Computed values

We ran DFT-r2SCAN on the (001) facet of CoNi2 [Immm] (7.3 Å thick) and found that its D(E) averaged from about 0.2 eV below to about 0.2 eV above E_F is 0.822 states/eV per atom, its near-E_F spin polarization is -66.32 % and its largest local spin magnetic moment μ_spin is 1.923 μ_B.